DFT results

optB88-vdW predicts that the (001) surface of orthorhombic dibarium silicide [Pnma, #62] (5.0 Å slab) has a work function of 2.01 eV.

GGA-PBEsol gives the (001) surface of tetragonal Mo$_4$AlS$_8$ [I$\bar{4}$m2, #119] (4.8 Å slab) a work function of 4.81 eV.

r2SCAN+SOC gives the (001) surface of tetragonal CrAl$_4$ [I4/m, #87] (10.3 Å slab) (remark: doubtful) a work function of 4.50 eV.

r²SCAN predicts that the (100) surface of tetragonal SrPtAuSn$_2$ [P4/nmm, #129] (4.7 Å slab) has a work function of 3.56 eV.